Simulation summary

Q: What does r²SCAN give for a neutral chlorine vacancy in CaRb2Cl2I2 (I4/mmm, No. 139) (periodic cell with 35 atoms)?
A: The average outward displacement of the defect's nearest neighbors is -0.179 Å and the displacement d_max of the most displaced host atom is 0.179 Å.

Q: What does r²SCAN give for a neutral francium vacancy in YFrO2 (P63/mmc, No. 194) (periodic cell with 32 atoms)?
A: The average outward displacement of the defect's nearest neighbors is 0.088 Å and the displacement d_max of the most displaced host atom is 0.091 Å.

Task: estimate the r²SCAN result for a neutral selenium vacancy (site 3 of 4) in Ba2SiSe5 (Cm, No. 8) (periodic cell with 32 atoms).
Answer: average outward displacement of the defect's nearest neighbors -0.670 Å and displacement d_max of the most displaced host atom 0.693 Å

Task: estimate the PBEsol result for a neutral arsenic vacancy (site 4 of 6) in GaIn6NAs6 (P1, No. 1) (periodic cell with 42 atoms).
Answer: average outward displacement of the defect's nearest neighbors -0.407 Å and displacement d_max of the most displaced host atom 0.552 Å

Task: estimate the r²SCAN result for a neutral Pt vacancy in W3Mo3RhPt (P-4m2) (32-atom cell).
Answer: average outward displacement of the defect's nearest neighbors -0.047 Å and displacement d_max of the most displaced host atom 0.076 Å

Task: estimate the r²SCAN result for a neutral barium vacancy in Au5Ba2Ge3 (P-4m2, No. 115) (periodic cell with 30 atoms).
Answer: average outward displacement of the defect's nearest neighbors -0.050 Å and displacement d_max of the most displaced host atom 0.266 Å

Q: What does r²SCAN give for a neutral magnesium vacancy in Cu2RhMg (P4/mmm, No. 123) (periodic cell with 32 atoms)?
A: The average outward displacement of the defect's nearest neighbors is -0.064 Å and the displacement d_max of the most displaced host atom is 0.073 Å.

Q: What does r²SCAN give for a neutral manganese vacancy in SnFeMnTa (F-43m, No. 216) (periodic cell with 32 atoms) (remark: doubtful)?
A: The average outward displacement of the defect's nearest neighbors is -0.083 Å and the displacement d_max of the most displaced host atom is 0.112 Å.

Task: estimate the r²SCAN result for a neutral indium antisite on the antimony site (site 1 of 2) in ordered InP0.5Sb0.5 (P1, No. 1) (periodic cell with 32 atoms).
Answer: average outward displacement of the defect's nearest neighbors -0.015 Å and displacement d_max of the most displaced host atom 0.314 Å

Task: estimate the r²SCAN result for a neutral iridium vacancy in Ir3Sc5 (P63/mcm, No. 193) (periodic cell with 32 atoms) (remark: doubtful: the result may have an error that comes from the set-up or the analysis).
Answer: average outward displacement of the defect's nearest neighbors 0.067 Å

Q: What does r²SCAN give for a neutral vanadium antisite on the manganese site in Al2Ir2Mn2VTa (P-4m2, No. 115) (periodic cell with 32 atoms)?
A: The average outward displacement of the defect's nearest neighbors is 0.022 Å and the displacement d_max of the most displaced host atom is 0.059 Å.

Task: estimate the r²SCAN result for a neutral oxygen vacancy (next to 1 Nb and 1 Ta) in NbTa3K4O12 (Im-3m, No. 229) (periodic cell with 40 atoms).
Answer: average outward displacement of the defect's nearest neighbors 0.062 Å and displacement d_max of the most displaced host atom 0.080 Å

Q: What does r²SCAN give for a neutral Cr vacancy in CrCo2Ga (P4/mmm) (32-atom cell)?
A: The average outward displacement of the defect's nearest neighbors is -0.035 Å and the displacement d_max of the most displaced host atom is 0.062 Å.

Task: estimate the r²SCAN result for a neutral Nb vacancy (site 1 of 2) in TaNbAsP (Cc) (32-atom cell).
Answer: average outward displacement of the defect's nearest neighbors -0.041 Å and displacement d_max of the most displaced host atom 0.098 Å

Task: estimate the r²SCAN result for a neutral nitrogen vacancy in GaCa3N (Pm-3m, No. 221) (periodic cell with 35 atoms).
Answer: average outward displacement of the defect's nearest neighbors 0.180 Å and displacement d_max of the most displaced host atom 0.180 Å

Task: estimate the r²SCAN result for a neutral indium vacancy (next to 8 Hf and 4 In) in In3Hf5 (Cmmm, No. 65) (periodic cell with 32 atoms).
Answer: average outward displacement of the defect's nearest neighbors -0.024 Å and displacement d_max of the most displaced host atom 0.060 Å

Q: What does r²SCAN give for a neutral gold vacancy in AlAuS2 (R-3m, No. 166) (periodic cell with 64 atoms)?
A: The average outward displacement of the defect's nearest neighbors is -0.090 Å and the displacement d_max of the most displaced host atom is 0.107 Å.

Q: What does r²SCAN give for a neutral Zn vacancy (site 2 of 4) in Ta3MoZn8 (P3m1) (36-atom cell)?
A: The average outward displacement of the defect's nearest neighbors is -0.148 Å and the displacement d_max of the most displaced host atom is 0.158 Å.

Task: estimate the r²SCAN result for a neutral phosphorus antisite on the arsenic site in Fr2AsP2 (Fmmm, No. 69) (periodic cell with 30 atoms).
Answer: average outward displacement of the defect's nearest neighbors -0.067 Å and displacement d_max of the most displaced host atom 0.079 Å

Q: What does r²SCAN give for a neutral Pd vacancy in SrPdIn (P-6m2) (36-atom cell)?
A: The average outward displacement of the defect's nearest neighbors is -0.053 Å and the displacement d_max of the most displaced host atom is 0.053 Å.

Task: estimate the r²SCAN result for a neutral barium vacancy (next to 2 Al and 10 Ga) in ordered BaGa1.5Al0.5 (Fmmm, No. 69) (periodic cell with 24 atoms).
Answer: average outward displacement of the defect's nearest neighbors 0.034 Å and displacement d_max of the most displaced host atom 0.121 Å

Q: What does r²SCAN give for a neutral titanium vacancy (5-fold site) in Ti5As3 (P63/mcm, No. 193) (periodic cell with 32 atoms)?
A: The average outward displacement of the defect's nearest neighbors is -0.058 Å and the displacement d_max of the most displaced host atom is 0.155 Å.

Q: What does r²SCAN give for a neutral lanthanum vacancy in GaLaSe2 (Pmn21, No. 31) (periodic cell with 32 atoms)?
A: The average outward displacement of the defect's nearest neighbors is -0.033 Å and the displacement d_max of the most displaced host atom is 0.728 Å.

Task: estimate the r²SCAN result for a neutral cadmium vacancy (site 3 of 5) in Cd5MgS6 (P3m1, No. 156) (periodic cell with 48 atoms).
Answer: average outward displacement of the defect's nearest neighbors -0.014 Å and displacement d_max of the most displaced host atom 0.115 Å

Q: What does rev-vdW-DF2 give for a neutral bromine vacancy in YHBrI (P-6m2, No. 187) (periodic cell with 32 atoms)?
A: The average outward displacement of the defect's nearest neighbors is -0.056 Å and the displacement d_max of the most displaced host atom is 0.140 Å.

Q: What does r²SCAN give for a neutral iron antisite on the cobalt site (next to 6 Co, 6 Fe and 2 Ga) in GaCo6Fe5 (Immm, No. 71) (periodic cell with 24 atoms)?
A: The average outward displacement of the defect's nearest neighbors is 0.001 Å and the displacement d_max of the most displaced host atom is 0.013 Å.

Task: estimate the r²SCAN result for a neutral magnesium antisite on the aluminum site in AlInMg (I4mm, No. 107) (periodic cell with 27 atoms).
Answer: average outward displacement of the defect's nearest neighbors 0.036 Å and displacement d_max of the most displaced host atom 0.077 Å

Q: What does r²SCAN give for a neutral phosphorus vacancy in filled skutterudite Fe4ThP12 (periodic cell with 34 atoms)?
A: The average outward displacement of the defect's nearest neighbors is 0.020 Å and the displacement d_max of the most displaced host atom is 0.126 Å.

Q: What does PBEsol give for a neutral rubidium vacancy (site 1 of 2) in Rb2Po3 (Cc, No. 9) (periodic cell with 30 atoms)?
A: The average outward displacement of the defect's nearest neighbors is -0.004 Å and the displacement d_max of the most displaced host atom is 0.180 Å.

Task: estimate the r²SCAN result for a neutral copper antisite on the cadmium site in stannite CdCu2GeS4 (periodic cell with 32 atoms).
Answer: average outward displacement of the defect's nearest neighbors -0.184 Å and displacement d_max of the most displaced host atom 0.188 Å

Task: estimate the PBEsol result for a neutral rubidium vacancy in PtRb2H6 (Fm-3m, No. 225) (periodic cell with 36 atoms).
Answer: average outward displacement of the defect's nearest neighbors 0.101 Å and displacement d_max of the most displaced host atom 0.132 Å

Q: What does r²SCAN give for a neutral tin vacancy (6-fold site) in Sn4AuPd2 (R-3m, No. 166) (periodic cell with 28 atoms)?
A: The average outward displacement of the defect's nearest neighbors is 0.077 Å and the displacement d_max of the most displaced host atom is 0.143 Å.